DFT results

* rhombohedral In3GaAsSb3 (R3m), (11-20) face, 4.5 Å thick layer: hybrid DFT (HSE06) (remark: doubtful: it includes the strain energy of another functional's geometry) surface energy 0.36 J/m²